{"formula": "C6H12BO4N2Br", "sg": "P1", "xc": "HSE06 hybrid DFT", "theoretical minimum direct band gap [eV]": 5.45, "theoretical band gap with SOC [eV]": 5.30, "theoretical lowest direct energy gap with spin–orbit effects [eV]": 5.34}